Calculated properties

formula & system & functional & remark & H-B bond distance at the defect in the 96-site cell with one k-point [Å] \\
\hline
zinc-blende BN & $\mathrm{v_{N}}$-$\mathrm{H_{i}}$ associate, q = +2, C3v & RPBE at r2SCAN's lattice & the H fills the vacancy & 1.469 \\